According to PBEsol ΔSCF on r2SCAN+rVV10 geometries, a surface Ir atom (bonded to 9 Ir, and to Cl of the adsorbate; level with the adsorbate-free surface's top heavy atom; one of 4 alike) beside reacted SiMeCl3 (split into CH3Cl2Si (on Ir) and Cl (on Ir)) on clean (111) surface of iridium (coverage 0.98 per nm²) (remark: its lab check passed, but had no case like this; other products may be lower) has an Ir 4f7/2 core-level binding energy (CLBE, Fermi-level reference, aligned to one measured peak) of 60.46 eV and a XPS chemical shift of Ir 4f7/2 from the substrate component of -0.35 eV.